Q: What does rev-vdW-DF2 give for Y_S in free-standing monolayer 2H-MoS2 (remark: not checked against measurements)?
A: The formation energy when neutral (from hcp Y and α-S) is 1.36 eV.

Q: What does r²SCAN+rVV10 give for S site substituted by O2 in free-standing 2D 1T-SnS2 (remark: a lower bound, as the guest's own compounds aren't counted; not checked against measurements)?
A: The formation energy at q = 0 under tin-rich conditions with O2 gas as the oxygen source is -3.14 eV and the formation energy at q = 0 under sulfur-rich conditions with O2 gas as the oxygen source is -2.45 eV.

Q: What does rev-vdW-DF2 give for F_Se point defect in suspended monolayer InSe (remark: its spin or shape changed in this method; not checked against measurements)?
A: The ΔH_f(q = 0) vs F2 gas and solid Se is -1.45 eV.

Q: What does r²SCAN+rVV10 give for substitutional CH3 on the Se site in a freestanding 2H-WSe2 monolayer (remark: the same atoms are lower as another defect; a lower bound, as the guest's own compounds aren't counted; not checked against measurements)?
A: The formation energy for q = 0, W-rich, with μ_C set by graphite and μ_H by H2 gas is 2.23 eV and the formation energy for q = 0, Se-rich, with μ_C set by graphite and μ_H by H2 gas is 3.04 eV.